DFT results

We ran DFT-r2SCAN on Fe6Rh7Ga in R-3 and found that its volumetric mass density is 9.95 g cm⁻³, its energy above the convex hull of competing phases is 7 meV per atom, its cohesive energy is 5.24 eV per atom and its N(EF) is 0.78 per eV per atom.

We ran r²SCAN+D4 on TiNbTe4 in C2/m and found that its volumetric mass density is 6.55 g cm⁻³, its energy above the convex hull of competing phases is 3 meV per atom and its N(EF) is 0.38 per eV per atom.